- CrAs₂F in P1̄: r²SCAN electric field gradient (EFG) Vzz at chromium nuclei 0.87 ×10²¹ V/m², EFG asymmetry parameter η at the Cr site 0.51, magnitude of the Cr quadrupole coupling constant 3.16 MHz, highest nuclear quadrupole resonance frequency of chromium 1.64 MHz, electric field gradient (EFG) Vzz at fluorine nuclei 12.0 ×10²¹ V/m², EFG asymmetry parameter η at the F site 0.04
- NiIr2Sn4 in R-3m, 193Ir Mössbauer spectrum: r²SCAN Ir quadrupole splitting -3.07 mm/s, electric field gradient (EFG) Vzz at iridium nuclei -19.9 ×10²¹ V/m², EFG asymmetry parameter η at the Ir site 0.00
- monoclinic BiSe₂(100) with a cubic InP(110) overlayer: r2SCAN+rVV10 with HSE06 band edges VBO (InP relative to BiSe₂) -0.45 eV, CBO (InP relative to BiSe₂) 0.23 eV
- FeMg₂Sc₂ in I4/mmm: r²SCAN average spin moment ms per Fe site including the moments it induces 1.3 μ_B
- rutile TiO2 in P42/mnm, interstitial Ti: r2SCAN with HSE06 band edges (remark: further charges may be stable) emission peak energy for radiative hole capture in charge state +3 2.25 eV
- Ir₂VTa in P4/mmm: r²SCAN electric field gradient (EFG) Vzz at iridium nuclei 4.08 ×10²¹ V/m², EFG asymmetry parameter η at the Ir site 0.01, magnitude of the Ir quadrupole coupling constant 80.5 MHz, highest nuclear quadrupole resonance frequency of iridium 40.3 MHz
- alpha-quartz-type aluminium phosphate, hole transport: HSE06+SOC (remark: The holes are so heavy that they may hop rather than move in bands, which the calculation assumes) max. power factor/τ (T = 300 K) 14 ×10¹⁰ W/(m K² s), max. power factor/τ (T = 600 K) 16 ×10¹⁰ W/(m K² s), max. power factor/τ (T = 900 K) 17 ×10¹⁰ W/(m K² s)
- IrK₃F₇ in Cm: r²SCAN calculated Eg^SOC 0.80 eV
- GaCrV in P3m1: r2SCAN+SOC local orbital moment on Cr for spin quantisation along the c axis -0.008 μ_B, m_orb(Cr) for M ∥ a -0.011 μ_B
- V₂TiAg₂Se₆ in C2/m: r2SCAN+SOC local orbital moment on Ti with [1 0 −0.69] as the spin quantisation axis -0.003 μ_B, local orbital moment on V with [1 0 −0.69] as the spin quantisation axis -0.031 μ_B
- OsLu₂Ba₃O₉ in P3̄m1: r²SCAN magnitude of the Os quadrupole coupling constant 74.0 MHz, highest nuclear quadrupole resonance frequency of osmium 37.0 MHz
- AuPt₄Sr₂As₃ in P4̄m2, recoil-free γ-ray resonance absorption by gold-197: r²SCAN Au quadrupole splitting 0.74 mm/s, electric field gradient (EFG) Vzz at gold nuclei 6.99 ×10²¹ V/m², EFG asymmetry parameter η at the Au site 0.00
- NbVC2 in R-3m: r2SCAN+SOC local orbital moment on V with [−0.36 −0.72 1] as the spin quantisation axis -0.005 μ_B
- Zr4Rh3Au in Imm2: r²SCAN electric field gradient (EFG) Vzz at gold nuclei 25.4 ×10²¹ V/m², EFG asymmetry parameter η at the Au site 0.02, magnitude of the Au quadrupole coupling constant 335 MHz, highest nuclear quadrupole resonance frequency of gold 168 MHz
- Ti₃SeCl₇ in P3: r2SCAN+U+rVV10 Ti root mean square displacement (1D RMSD) at 0 K 0.049 Å, Se root mean square displacement (1D RMSD) at 0 K 0.044 Å, Cl root mean square displacement (1D RMSD) at 0 K 0.058 Å
- Ca₆CoC₂N₇ in P2₁2₁2, T/K = 600: r²SCAN lattice thermal conductivity 2.1 W/(m K), κ_lat without phonon-isotope scattering 2.1 W/(m K), lattice thermal conductivity at a grain size of 100 nm 2.0 W/(m K), phonon thermal diffusivity Dph 0.82 mm²/s
- Ca3NiAu in C2/m: r²SCAN electric field gradient (EFG) Vzz at gold nuclei -13.7 ×10²¹ V/m², EFG asymmetry parameter η at the Au site 0.45
- Cu2InGaO4 in P-3m1, Mg on Ga's site, in the growth that favours it most: r2SCAN with HSE06 band edges (remark: further charges may be stable) defect formation energy with EF halfway between the VBM and CBM 0.01 eV
- TcSr₂H₆ in Fm3̄m: r²SCAN centroid of the occupied Tc 4d PDOS (E_VBM = 0) -1.48 eV, centroid of the occupied H 1s PDOS (E_VBM = 0) -3.41 eV
- Sc2Mn3Ir in C2/m: r²SCAN C46 14.1 GPa
- KC₃O₄N₃ in C2/m, V_N, 8j site at (0.11, 0.26, 0.79): DD-RSH-CAM donor level (+/0) above Ev 0.24 eV, donor level (+/0) below Ec 2.39 eV, acceptor level (0/-) above Ev 2.12 eV, acceptor level (0/-) below Ec 0.51 eV
- Be₂SrN₂ in I4/mcm, Eu_Sr, in the growth limit that most favours this defect: r2SCAN with HSE06 band edges defect formation energy with EF halfway between the VBM and CBM 0.04 eV
- Au₂PtRh in P4mm: r²SCAN electric field gradient (EFG) Vzz at platinum nuclei -2.39 ×10²¹ V/m², EFG asymmetry parameter η at the Pt site 0.00
- zinc rhodium oxide spinel, vanadium-for-rhodium substitution, in the growth limit that most favours this defect: r2SCAN with HSE06 band edges E_form at the VBM (q = +2) -1.03 eV, E_form at the VBM (q = +1) -0.63 eV